Nd3SbSe3 [R3c, No. 161]; r²SCAN (remark: 4f moments left out); net magnetic moment μ: 0.00 Bohr magnetons per atom
CuGaGeSiP4 [Pc, No. 7]; SCAN; calculated energy band gap: 0.81 eV
PbInTeI [C2/m, No. 12]; rev-vdW-DF2; net magnetic moment μ: 0.00 Bohr magnetons per atom
LaNi7Pt48Zn7Al [F-43m, No. 216]; r²SCAN (remark: the magnetic order is undecided); net magnetic moment μ: 0.20 Bohr magnetons per atom
WTcIr2 [P4/mmm, No. 123]; r2SCAN, from the Fermi surface; directionally averaged Drude plasma energy: 6.30 eV
Pt11Bi16I6 [P42_12, No. 90]; r2SCAN+rVV10; net magnetic moment μ: 0.00 Bohr magnetons per atom
Ga2Ge2AsTe [P-3m1]; G0W0 from r2SCAN (with r2SCAN's spin-orbit coupling added); calculated smallest direct gap from G0W0 with spin-orbit coupling: 0.73 eV; calculated G₀W₀+SOC gap difference Eg(direct) − Eg(fundamental): 0.02 eV
CuGe2BP4 [I-4, No. 82]; r2SCAN+rVV10; G: 76 GPa; Young's modulus of elasticity: 185 GPa
Ba3SnSi2O8 [C2, No. 5]; r²SCAN; density: 5.31 g/cm^3; cohesion energy: 5.84 eV/atom
In3Te2Se2 [C2/m, No. 12], (001) facet; r2SCAN+rVV10; E_surf: 0.31 J/m^2
LiCoGe2 [Fm-3m, No. 225]; r²SCAN; G: 24 GPa; Young's modulus of elasticity: 68 GPa
Be3N2 (beryllium nitride) [Ia-3, No. 206]; r²SCAN; net magnetic moment μ: 0.00 Bohr magnetons per atom